Calculated properties

crystal & space group & system & method & near-Fermi-level density of states (DOS, window half-width ≈ 0.2 eV) [states/eV per atom] & energy relative to the unstrained structure [meV/atom] & average in-plane normal stress (+ tensile, − compressive) [GPa] \\
\hline
Ge3Si2C & P3m1 & -1% biaxial strain in the (10-10) plane & LDA & 0.093 & 2.476 & -2.140 \\